Computed values

We ran LDA on r2SCAN+rVV10 geometries on a t-HfO2 (001) slab in vacuum (P42/nmc, 6 cation layers) (orientation given for a 3.6 × 3.6 × 5.2 Å bulk cell, each surface carrying 1 adsorbed HCl per 25 Å²) (remark: not checked against measurements) and found that its parent-crystal ΔE vs. bulk monoclinic (P21/c) is 114.6 meV per cation.